Within PBE0-D3(BJ)/SMD//B3LYP-D4 with 12 explicit outer waters, [MoCl(H<sub>2</sub>O)<sub>5</sub>]2+ = [MoCl(OH)(H<sub>2</sub>O)<sub>4</sub>]+ + H+ (aqueous) (remark: the same calculation in ωB97M-V/SMD missed its lab check; the method's mean absolute error on like measurements is 2.2 log units) is found to have an acidity constant pK_a at 25 °C of 3.2.
the reaction [TaF(OH)<sub>4</sub>(H<sub>2</sub>O)](aq) ⇌ [TaF(OH)<sub>5</sub>]⁻(aq) + H⁺(aq) was studied in r2SCAN-D4/SMD//B3LYP-D4 with 12 explicit outer waters (remark: the same calculation in ωB97M-V/SMD missed its lab check; the method's mean absolute error on like measurements is 2.6 log units), where its acidity constant pK_a at 25 °C equals 6.1.
Within r2SCAN-D4/SMD//B3LYP-D4 with no outer waters and a literature proton hydration energy, the ionization equilibrium [VO(O<sub>2</sub>)<sub>2</sub>(H<sub>2</sub>O)]⁻ ⇌ H⁺ + [VO(O<sub>2</sub>)<sub>2</sub>(OH)]²⁻ in water (ligand, in any protonation state: peroxide) (remark: the same calculation in ωB97M-V/SMD missed its lab check; the method's mean absolute error on like measurements is 4.0 log units) is found to have an acidity constant pK_a at 25 °C of 8.9.
Within ωB97M-V/SMD//B3LYP-D4 with 12 explicit outer waters plus a DLPNO-CCSD(T) correction found without them, [Ga(C<sub>5</sub>H<sub>7</sub>O<sub>2</sub>)(H<sub>2</sub>O)<sub>4</sub>]2+ = [Ga(C<sub>5</sub>H<sub>7</sub>O<sub>2</sub>)(OH)(H<sub>2</sub>O)<sub>3</sub>]+ + H+ (aqueous) (ligand, in any protonation state: acetylacetonate) (remark: the same calculation in ωB97M-V/SMD missed its lab check; the method's mean absolute error on like measurements is 1.9 log units) is found to have an acidity constant pK_a at 25 °C of 4.6.
the acid dissociation [W(OH)3(H2O)3]⁺ ⇌ [W(OH)4(H2O)2] + H⁺ in water was studied in r2SCAN-D4/SMD//B3LYP-D4 with no outer waters and a literature proton hydration energy (remark: the same calculation in ωB97M-V/SMD missed its lab check; the method's mean absolute error on like measurements is 4.0 log units), where its acidity constant pK_a at 25 °C equals 2.9.
Within ωB97M-V/SMD//B3LYP-D4 with 12 explicit outer waters plus a DLPNO-CCSD(T) correction found without them, the aqueous equilibrium [CdCl2(H2O)4] ⇌ [CdCl2(OH)(H2O)2]⁻ + H2O + H⁺ (remark: the same calculation in ωB97M-V/SMD missed its lab check; the method's mean absolute error on like measurements is 1.9 log units) is found to have an acidity constant pK_a at 25 °C of 9.0.
the reaction [WF<sub>5</sub>(OH)](aq) ⇌ [WOF<sub>5</sub>]⁻(aq) + H⁺(aq) was studied in LC-ωPBE-D3(BJ)/SMD//B3LYP-D4 with no outer waters and a literature proton hydration energy (remark: the same calculation in ωB97M-V/SMD missed its lab check; the method's mean absolute error on like measurements is 4.1 log units), where its acidity constant pK_a at 25 °C equals -15.8.
Within PBE0-D3(BJ)/SMD//B3LYP-D4 with 12 explicit outer waters, the reaction [Cu(OH)2(H2O)3](aq) ⇌ [Cu(OH)3(H2O)2]⁻(aq) + H⁺(aq) (remark: the same calculation in ωB97M-V/SMD missed its lab check; the method's mean absolute error on like measurements is 2.2 log units) is found to have an acidity constant pK_a at 25 °C of 8.5.
the acid ionization of [Zn(OH)<sub>2</sub>(H<sub>2</sub>O)<sub>3</sub>] to [Zn(OH)<sub>3</sub>(H<sub>2</sub>O)]⁻ and H⁺ with loss of H<sub>2</sub>O in aqueous solution was studied in ωB97M-V/SMD//B3LYP-D4 with 12 explicit outer waters plus a DLPNO-CCSD(T) correction found without them (remark: the same calculation in ωB97M-V/SMD missed its lab check; the method's mean absolute error on like measurements is 1.9 log units), where its acidity constant pK_a at 25 °C equals 9.5.
Within ωB97M-V/SMD//B3LYP-D4 with 12 explicit outer waters, the aqueous protolysis reaction [In(NH<sub>2</sub>OH)(H<sub>2</sub>O)<sub>5</sub>]³⁺ ⇄ [In(NH<sub>2</sub>OH)(OH)(H<sub>2</sub>O)<sub>4</sub>]²⁺ + H⁺ (ligand, in any protonation state: hydroxylamine) (remark: this method missed its lab check; the method's mean absolute error on like measurements is 1.6 log units) is found to have an acidity constant pK_a at 25 °C of 2.4 and a ΔG°_rxn(25 °C) of 14.0 kJ/mol.
the aqueous equilibrium C2H4N3⁺ ⇌ C2H3N3 + H⁺ (ligand, in any protonation state: 1,2,3-triazole) was studied in ωB97M-V/SMD//B3LYP-D4 with no outer waters and a literature proton hydration energy (remark: this method missed its lab check; the method's mean absolute error on like measurements is 3.0 log units), where its acidity constant pK_a at 25 °C equals -2.8 and its ΔG°_rxn(25 °C) equals -16.0 kJ/mol.
Within PBE0-D3(BJ)/SMD//B3LYP-D4 with 12 explicit outer waters, [Fe(C<sub>6</sub>H<sub>5</sub>N<sub>3</sub>)(H<sub>2</sub>O)<sub>5</sub>]2+ = [Fe(C<sub>6</sub>H<sub>4</sub>N<sub>3</sub>)(H<sub>2</sub>O)<sub>5</sub>]+ + H+ (aqueous) (ligand, in any protonation state: benzotriazole) (remark: the same calculation in ωB97M-V/SMD missed its lab check; the method's mean absolute error on like measurements is 2.2 log units) is found to have an acidity constant pK_a at 25 °C of 3.0.
[Ce(NO<sub>3</sub>)(H<sub>2</sub>O)<sub>7</sub>]2+ = [Ce(NO<sub>3</sub>)(OH)(H<sub>2</sub>O)<sub>6</sub>]+ + H+ (aqueous) (ligand, in any protonation state: nitrate) was studied in PBE0-D3(BJ)/SMD//B3LYP-D4 with 12 explicit outer waters (remark: the same calculation in ωB97M-V/SMD missed its lab check; the method's mean absolute error on like measurements is 2.2 log units), where its acidity constant pK_a at 25 °C equals 3.8.
the aqueous equilibrium [BiF(H2O)7]²⁺ ⇌ [BiF(OH)(H2O)3]⁺ + 3 H2O + H⁺ was studied in DLPNO-CCSD(T)/CBS//B3LYP-D4 plus ωB97M-V/SMD solvation with no outer waters and a literature proton hydration energy (remark: the same calculation in ωB97M-V/SMD missed its lab check; the method's mean absolute error on like measurements is 4.4 log units), where its acidity constant pK_a at 25 °C equals -3.3.
Within LC-ωPBE-D3(BJ)/SMD//B3LYP-D4 with no outer waters and a literature proton hydration energy, the aqueous equilibrium [TaF5(OH)]⁻ ⇌ [TaOF5]²⁻ + H⁺ (remark: the same calculation in ωB97M-V/SMD missed its lab check; the method's mean absolute error on like measurements is 4.1 log units) is found to have an acidity constant pK_a at 25 °C of 10.4.
Within LC-ωPBE-D3(BJ)/SMD//B3LYP-D4 with no outer waters and a literature proton hydration energy, the ionization equilibrium C<sub>6</sub>H<sub>5</sub>NO<sub>2</sub> ⇌ H⁺ + C<sub>6</sub>H<sub>4</sub>NO<sub>2</sub>⁻ (aqueous) (ligand, in any protonation state: picolinate) (remark: the same calculation in ωB97M-V/SMD missed its lab check; the method's mean absolute error on like measurements is 3.8 log units) is found to have an acidity constant pK_a at 25 °C of 9.3.
Within ωB97M-V/SMD//B3LYP-D4 with no outer waters and a literature proton hydration energy, the aqueous equilibrium [Cd(C3H4N2)(H2O)5]²⁺ ⇌ [Cd(C3H4N2)(OH)(H2O)4]⁺ + H⁺ (ligand, in any protonation state: imidazole) (remark: this method missed its lab check; the method's mean absolute error on like measurements is 4.1 log units) is found to have an acidity constant pK_a at 25 °C of 9.9 and a ΔG°_rxn(25 °C) of 56.5 kJ/mol.
the aqueous equilibrium [ReO3Cl(H2O)2] ⇌ [ReO3Cl(OH)(H2O)]⁻ + H⁺ was studied in ωB97M-V/SMD//B3LYP-D4 with no outer waters and a literature proton hydration energy (remark: this method missed its lab check; the method's mean absolute error on like measurements is 4.1 log units), where its acidity constant pK_a at 25 °C equals -1.8 and its ΔG°_rxn(25 °C) equals -10.2 kJ/mol.
Within PBE0-D3(BJ)/SMD//B3LYP-D4 with no outer waters and a literature proton hydration energy, the acid dissociation C<sub>2</sub>HO<sub>4</sub>⁻ ⇌ C<sub>2</sub>O<sub>4</sub>²⁻ + H⁺ in aqueous solution (ligand, in any protonation state: oxalate) (remark: the same calculation in ωB97M-V/SMD missed its lab check; the method's mean absolute error on like measurements is 3.8 log units) is found to have an acidity constant pK_a at 25 °C of 10.0.
the ionization equilibrium [SeO<sub>3</sub>(OH)]⁻ ⇌ H⁺ + [SeO<sub>4</sub>]²⁻ in water was studied in ωB97M-V/SMD//B3LYP-D4 with 12 explicit outer waters (remark: this method missed its lab check; the method's mean absolute error on like measurements is 1.6 log units), where its acidity constant pK_a at 25 °C equals 2.4 and its ΔG°_rxn(25 °C) equals 13.9 kJ/mol.
the aqueous equilibrium [InF2(H2O)4]⁺ ⇌ [InF2(OH)(H2O)3] + H⁺ was studied in r2SCAN-D4/SMD//B3LYP-D4 with no outer waters and a literature proton hydration energy (remark: the same calculation in ωB97M-V/SMD missed its lab check; the method's mean absolute error on like measurements is 4.0 log units; a structure keeps a stray imaginary mode), where its acidity constant pK_a at 25 °C equals 4.0.
Within ωB97M-V/SMD//B3LYP-D4 with 12 explicit outer waters, the aqueous equilibrium [Ce(C2O4)(H2O)6]⁺ ⇌ [Ce(C2O4)(OH)(H2O)4] + H2O + H⁺ (ligand, in any protonation state: oxalate) (remark: this method missed its lab check; the method's mean absolute error on like measurements is 1.6 log units) is found to have an acidity constant pK_a at 25 °C of 8.3 and a ΔG°_rxn(25 °C) of 47.7 kJ/mol.
[GaF(H<sub>2</sub>O)<sub>5</sub>]2+ = [GaF(OH)(H<sub>2</sub>O)<sub>4</sub>]+ + H+ (aqueous) was studied in ωB97M-V/SMD//B3LYP-D4 with no outer waters and a literature proton hydration energy (remark: this method missed its lab check; the method's mean absolute error on like measurements is 4.1 log units), where its acidity constant pK_a at 25 °C equals -2.9 and its ΔG°_rxn(25 °C) equals -16.3 kJ/mol.
Within ωB97M-V/C-PCM//B3LYP-D4 with no outer waters and a literature proton hydration energy, the aqueous deprotonation reaction [In(C<sub>6</sub>H<sub>4</sub>O<sub>2</sub>)(H<sub>2</sub>O)<sub>4</sub>]⁺ → [In(C<sub>6</sub>H<sub>4</sub>O<sub>2</sub>)(OH)(H<sub>2</sub>O)<sub>3</sub>] + H⁺ (ligand, in any protonation state: catecholate) (remark: the same calculation in ωB97M-V/SMD missed its lab check) is found to have an acidity constant pK_a at 25 °C of -1.7.
[Cu(NH<sub>3</sub>)<sub>3</sub>(H<sub>2</sub>O)<sub>2</sub>]2+ = [Cu(NH<sub>3</sub>)<sub>3</sub>(OH)(H<sub>2</sub>O)]+ + H+ (aqueous) was studied in PBE0-D3(BJ)/SMD//B3LYP-D4 with 12 explicit outer waters (remark: the same calculation in ωB97M-V/SMD missed its lab check; the method's mean absolute error on like measurements is 2.2 log units), where its acidity constant pK_a at 25 °C equals 7.0.
[Cu(C<sub>2</sub>H<sub>4</sub>NO<sub>2</sub>)(H<sub>2</sub>O)<sub>4</sub>]⁺ = [Cu(C<sub>2</sub>H<sub>4</sub>NO<sub>2</sub>)(OH)(H<sub>2</sub>O)<sub>2</sub>] + H<sub>2</sub>O + H⁺ (aqueous) (ligand, in any protonation state: glycinate) was studied in LC-ωPBE-D3(BJ)/SMD//B3LYP-D4 with no outer waters and a literature proton hydration energy (remark: the same calculation in ωB97M-V/SMD missed its lab check; the method's mean absolute error on like measurements is 4.1 log units), where its acidity constant pK_a at 25 °C equals 7.3.
the reaction [TaCl<sub>2</sub>(OH)<sub>3</sub>(H<sub>2</sub>O)](aq) ⇌ [TaCl<sub>2</sub>(OH)<sub>4</sub>]⁻(aq) + H⁺(aq) was studied in ωB97M-V/C-PCM//B3LYP-D4 with no outer waters and a literature proton hydration energy (remark: the same calculation in ωB97M-V/SMD missed its lab check), where its acidity constant pK_a at 25 °C equals -3.0.
the aqueous equilibrium [Co(NO3)(H2O)5]⁺ ⇌ [Co(NO3)(OH)(H2O)4] + H⁺ (ligand, in any protonation state: nitrate) was studied in ωB97M-V/SMD//B3LYP-D4 with 12 explicit outer waters (remark: this method missed its lab check; the method's mean absolute error on like measurements is 1.6 log units), where its acidity constant pK_a at 25 °C equals 7.8 and its ΔG°_rxn(25 °C) equals 44.7 kJ/mol.
Within ωB97M-V/SMD//B3LYP-D4 with no outer waters and a literature proton hydration energy, the aqueous equilibrium [Cr(NH3)2(H2O)4]³⁺ ⇌ [Cr(NH3)2(OH)(H2O)3]²⁺ + H⁺ (remark: this method missed its lab check; the method's mean absolute error on like measurements is 4.1 log units) is found to have an acidity constant pK_a at 25 °C of -4.0 and a ΔG°_rxn(25 °C) of -23.0 kJ/mol.
the reaction [PtCl(OH)<sub>3</sub>(H<sub>2</sub>O)<sub>2</sub>](aq) ⇌ [PtCl(OH)<sub>4</sub>(H<sub>2</sub>O)]⁻(aq) + H⁺(aq) was studied in ωB97M-V/C-PCM//B3LYP-D4 with no outer waters and a literature proton hydration energy (remark: the same calculation in ωB97M-V/SMD missed its lab check), where its acidity constant pK_a at 25 °C equals 3.1.
the reaction [Ru(OH)<sub>4</sub>(H<sub>2</sub>O)<sub>2</sub>](aq) ⇌ [Ru(OH)<sub>5</sub>(H<sub>2</sub>O)]⁻(aq) + H⁺(aq) was studied in LC-ωPBE-D3(BJ)/SMD//B3LYP-D4 with no outer waters and a literature proton hydration energy (remark: the same calculation in ωB97M-V/SMD missed its lab check; the method's mean absolute error on like measurements is 4.1 log units), where its acidity constant pK_a at 25 °C equals 9.2.
the acid ionization of [MoO(O<sub>2</sub>)<sub>2</sub>(H<sub>2</sub>O)<sub>2</sub>] to [MoO(O<sub>2</sub>)<sub>2</sub>(OH)]⁻ and H⁺ with loss of H<sub>2</sub>O in aqueous solution (ligand, in any protonation state: peroxide) was studied in ωB97M-V/SMD//B3LYP-D4 with no outer waters and a literature proton hydration energy (remark: this method missed its lab check; the method's mean absolute error on like measurements is 4.1 log units), where its acidity constant pK_a at 25 °C equals -4.0 and its ΔG°_rxn(25 °C) equals -23.1 kJ/mol.